At the HSE06 at r2SCAN's lattice level, a H–vacancy defect pair (Hᵢ–v(O)) in monoclinic hafnium(IV) oxide [No. 14] (q = +1, 3-coordinate O site, point group C1) (remark: the H fills the vacancy) shows a ⟨d(H–Hf)⟩ over 2 Hf neighbors of the defect H of 2.141 angstrom.